Computed values

r²SCAN run on hydrogen interstitial (H_i) in a-InGaZnO4 quenched at a rate of 270 K/ps, O–(2 Ga, 1 Zn) sites, mean value (remark: a learned potential made the glass; not checked against measurements) finished: relative energy with respect to the average oxygen site, charge +1 = 0.00 eV
r²SCAN run on oxygen vacancy in 2:3:1 amorphous In-Ga-Zn oxide (In:Ga:Zn cation ratio), O–(2 In, 1 Zn) sites, mean value (remark: a learned potential made the glass; not checked against measurements) finished: relative energy with respect to the average oxygen site, charge +2 = -0.23 eV
r²SCAN run on oxygen vacancy in 5:1:3 amorphous In-Ga-Zn oxide (In:Ga:Zn cation ratio), O–(2 In, 1 Zn) sites, mean value (remark: a learned potential made the glass; not checked against measurements) finished: relative energy with respect to the average oxygen site, charge +2 = -0.27 eV
r²SCAN run on H_i in a-In-Ga-Zn-O (In:Ga:Zn = 5:1:6), average for O sites with 2 In, 1 Ga and 1 Zn nearest neighbors (remark: a learned potential made the glass; not checked against measurements) finished: relative energy with respect to the average oxygen site, charge +1 = 0.21 eV
r²SCAN run on interstitial H in amorphous In-Ga oxide (In:Ga = 1:2), mean over O sites bonded to 3 Ga (remark: a learned potential made the glass; not checked against measurements) finished: relative energy with respect to the average oxygen site, charge +1 = 0.03 eV